Computed values

W2MoNi (space group Fm-3m, No. 225), cell parameters taken from Ti2MoNi; DFT (r2SCAN); ⟨d_NN⟩: 2.655 angstrom; ⟨d⟩ from the W site to its 8 NNs: 2.655 angstrom
HfZrSnO6 (space group P3m1, No. 156); DFT (r2SCAN); cell volume per atom: 10.9 Å3/atom
Ni5Co2SiGe3 (space group P3m1, No. 156); DFT (r2SCAN); formation energy: -0.18 eV/atom
Cs2CrF2I4 (space group I4/mmm); hybrid DFT (HSE06); computed bandgap energy: 0.00 eV